{"compound": "YLuNi4Sb2", "space_group": "P-6m2, no. 187", "system": "m/n superlattice, m = 1, n = 1", "method": "PBEsol", "cell volume per atom [Å³/atom]": 16.7}
{"compound": "NbVReMoB4", "space_group": "Cm, no. 8", "system": "m/n superlattice, m = 1, n = 1", "method": "r2SCAN", "theoretical density [g/cc]": 9.603, "nearest-neighbor distance averaged over all atoms [Å]": 2.053, "lattice parameter a [Å]": 8.409, "cell length b [Å]": 3.150, "c-axis lattice parameter [Å]": 6.126, "interaxial angle β in the conventional cell [deg]": 90.05}
{"compound": "ScSe", "space_group": "P63/mmc", "method": "r2SCAN", "lattice parameter a [Å]": 3.826, "c-axis lattice parameter [Å]": 12.92, "theoretical density [g/cc]": 5.024, "nearest-neighbor distance averaged over all atoms [Å]": 2.709, "average distance from Sc to its 6 nearest neighbors [Å]": 2.738}
{"compound": "Pb3SnSe4", "space_group": "Pmm2, no. 25", "method": "PBEsol", "cell volume per atom [Å³/atom]": 27.9}
{"compound": "ZrNiGe", "space_group": "Pnma, no. 62", "method": "optB88-vdW", "remark": "doubtful: it includes the strain energy of another functional's geometry", "E_f [eV/atom]": -0.78}
{"compound": "NbSeSH", "space_group": "R3m, no. 160", "system": "m/n superlattice, m = 1, n = 1", "method": "r2SCAN+D3(BJ)", "second-order elastic constant C33 [GPa]": 49.81, "second-order elastic constant C44 [GPa]": 15.40, "polycrystalline Poisson's ratio ν (Hill average)": 0.230}
{"compound": "AlB2-type WB2", "space_group": "P6/mmm", "method": "LDA", "average DOS within approximately ±0.4 eV of the Fermi level [states/eV per atom]": 0.448}
{"compound": "Ta4FeP", "space_group": "P4/mcc", "method": "PBEsol+DMFT", "maximum dynamically screened moment of a d shell in the paramagnetic state [Bohr magnetons]": 0.235, "largest instantaneous d-shell magnetic moment [Bohr magnetons]": 1.734, "QP mass enhancement": 1.081}
{"compound": "CrFeGe2", "space_group": "Fm-3m", "method": "PBEsol", "cell volume per atom [Å³/atom]": 12.4}
{"compound": "Ba2NiPtRu2Ge4", "space_group": "P-4m2, no. 115", "system": "m/n superlattice, m = 1, n = 1", "method": "SevenNet-0 (machine-learned potential)", "bulk elastic modulus [GPa]": 59}
{"compound": "BaCaZrPbO6", "space_group": "C2/m", "system": "2 + 2 superlattice", "method": "SevenNet-l3i5 (machine-learned potential)", "arithmetic mean of the Voigt and Reuss shear moduli [GPa]": 58.20, "E_Hill [GPa]": 150.7, "polycrystalline Poisson's ratio ν (Hill average)": 0.294, "longitudinal acoustic velocity (polycrystalline average) [km/s]": 5.607, "aggregate shear-wave velocity V_S [km/s]": 3.027, "Debye temperature derived from elastic moduli [K]": 408.4}
{"compound": "KRbBr2F2", "space_group": "Cmme", "system": "2 + 2 superlattice", "method": "M05-2X", "theoretical bandgap energy [eV]": 6.40}